DFT results

When the (021) surface of Na11Zr24N36 in Cm is calculated with r2SCAN, the surface formation energy is 1.6 J/m2.
When BaTiN2 in #152 is calculated with r2SCAN, the total magnetic moment per atom is 0.0 μ_B/atom.
We ran r2SCAN+rVV10 on CsSc<sub>3</sub>Te<sub>5</sub> in P2<sub>1</sub>/m, no. 11 and found that its bulk modulus K is 32 GPa.
We ran r2SCAN on β-manganese(II) sulfide in F-43m, no. 216 and found that its volumetric mass density is 3.40 g/cm^3, its ΔE vs. competing phases is -99 meV atom⁻¹ and its atomization energy per atom is 4.21 eV per atom. Experimentally, it has a density of 3.3 g/cm³ (β). Experimentally, MnS (Fm-3m) has a cohesive energy of 773.7 kJ/mol (298 K).
When La<sub>6</sub>Sn<sub>6</sub>V<sub>5</sub>S<sub>22</sub> in P-1, no. 2 is calculated with r2SCAN+rVV10, the exfoliation energy (E<sub>exf</sub>) is 34.9 meV/Å² and the non-dispersion part of the exfoliation energy is 15.7 meV/Å².
We ran r2SCAN+rVV10 on CsCuBeTe2 in Pbcm and found that its total magnetic moment per atom is 0.0 μ_B/atom.
We ran r2SCAN on TiPt<sub>2</sub>Zn in P4/mmm, no. 123 and found that its E<sub>form</sub> is -0.7 eV per atom.
When mu-Ta<sub>7</sub>Fe<sub>6</sub> is calculated with r2SCAN, the E<sub>form</sub> is -0.1 eV per atom.
When Ag2FeS3 in Cc is calculated with r2SCAN, the largest atomic magnetic moment is 3.28 μB, the μ_0M_s is 0.00 T, the absolute value of the spin polarization at E<sub>F</sub> is 0.00 % and the FM stabilisation energy against the most favourable competing order is -44 meV per magnetic atom.
We ran r2SCAN on In2Ti2Mo2N3 in R-3m and found that its total magnetic moment per atom is 0.0 μ_B/atom.
When SrCaNi<sub>2</sub>B<sub>2</sub>N<sub>2</sub> in P2<sub>1</sub>/m, no. 11 is calculated with r2SCAN+rVV10, the shear modulus is 72 GPa and the Young's modulus of elasticity is 182 GPa.
When Li<sub>5</sub>In<sub>2</sub>SbTe<sub>2</sub>S<sub>6</sub> in P2, no. 3 is calculated with r2SCAN+rVV10, the volumetric mass density is 3.58 g/cm^3, the ΔE vs. competing phases is 85 meV atom⁻¹ and the atomization energy per atom is 3.41 eV per atom.
When CsBa<sub>2</sub>W<sub>2</sub>ReO<sub>12</sub> in P2/c, no. 13 is calculated with HSE06, the calculated direct gap E<sub>g</sub>^dir is 4.81 eV.
When the (0001) surface of CoNi4Cu11 in R3m (slab: large) is calculated with RPBE, the E<sub>ad</sub> of H using RPBE is -0.20 eV, the E<sub>ad</sub> of S using RPBE is -0.96 eV and the difference in energy of adsorption (H minus S) at the GGA-RPBE level is 0.76 eV.
When Al2SbAs in I-42d is calculated with r2SCAN+rVV10, the volumetric mass density is 4.04 g/cm^3, the ΔE vs. competing phases is 18 meV atom⁻¹ and the atomization energy per atom is 3.74 eV per atom.
We ran r2SCAN on TiNbHgB3 in P-3m1 and found that its E<sub>form</sub> is -0.7 eV per atom.
We ran r2SCAN on Ce<sub>2</sub>Rh<sub>2</sub>O<sub>7</sub> in Fd-3m, no. 227 and found that its total magnetic moment per atom is 0.0 μ_B/atom.
When KGa3O5 in Pna21 is calculated with HSE06, the calculated direct gap E<sub>g</sub>^dir is 4.07 eV and the calculated E<sub>g</sub>^SOC is 4.07 eV.
When a (0001) slab of Mn<sub>11</sub>Ta<sub>4</sub>O<sub>21</sub> in P-3c1, no. 165 is calculated with r2SCAN+U, the E<sub>ad</sub> of H<sub>2</sub>O on a metal(loid) cation is -0.84 eV, the E<sub>ad</sub> of NH<sub>3</sub> on a metal(loid) cation is -0.87 eV and the cation-site adsorption energy of H<sub>2</sub>O relative to that of NH<sub>3</sub> is 0.03 eV.
We ran HSE06 on PbTiO<sub>3</sub> (PTO) in R-3, no. 148 and found that its calculated direct gap E<sub>g</sub>^dir is 4.17 eV, its calculated E<sub>g</sub>^SOC is 3.42 eV, its volumetric mass density is 5.45 g/cm^3 and its ΔE vs. competing phases is -29 meV atom⁻¹. Measurements on PbTiO3 (P4mm) find a density of 7.9 g/cm³ (single crystal).
When Cs<sub>2</sub>Mg<sub>2</sub>(NH<sub>2</sub>)Cl<sub>5</sub> in Amm2, no. 38 is calculated with r2SCAN+rVV10, the volumetric mass density is 3.14 g/cm^3 and the atomization energy per atom is 3.61 eV per atom.
When the (010) surface of Bi3Mn2SbSeS7 in Cm is calculated with r2SCAN+rVV10, the surface formation energy is 0.6 J/m2.
When a (112) slab of Pb<sub>4</sub>LaTe<sub>5</sub> in I4/mmm, no. 139 is calculated with r2SCAN, the surface formation energy is 0.3 J/m2.
When Sc<sub>4</sub>Zr<sub>5</sub>C<sub>8</sub> in P-3m1, no. 164 is calculated with r2SCAN, the volumetric mass density is 5.07 g/cm^3, the ΔE vs. competing phases is 47 meV atom⁻¹, the atomization energy per atom is 7.01 eV per atom and the DOS at the Fermi level is 0.27 per eV per atom.
We ran r2SCAN on a (0001) slab of Hf<sub>2</sub>BN in R-3m, no. 166 and found that its WF is 4.7 eV.
We ran r2SCAN on LiPa3O8 in I4/mmm and found that its r2SCAN-calculated ε<sub>inf</sub> is 5.40.
When a (10-2) slab of LiSc<sub>2</sub>(SH)S<sub>3</sub> in Pm, no. 6 is calculated with r2SCAN, the surface formation energy is 0.4 J/m2.
When TiMnAl2 in P4/mmm is calculated with r2SCAN, the calculated bandgap is 0.0 eV.
We ran HSE06 on In<sub>2</sub>TeSe<sub>2</sub> in I4<sub>1</sub>md, no. 109 and found that its calculated bandgap is 2.2 eV.
When MgAuScO<sub>3</sub> in P2<sub>1</sub>/m, no. 11 is calculated with r2SCAN, the total magnetic moment per atom is 0.0 μ_B/atom.
When CaCu<sub>16</sub>Be<sub>7</sub>Ge<sub>8</sub>Te<sub>32</sub> in P-4, no. 81 is calculated with HSEsol, the calculated bandgap is 0.8 eV.
We ran r2SCAN on a (010) slab of Cs<sub>2</sub>MgHg<sub>2</sub>Te<sub>4</sub> in Ibam, no. 72 and found that its VBM depth below vacuum is 4.8 eV.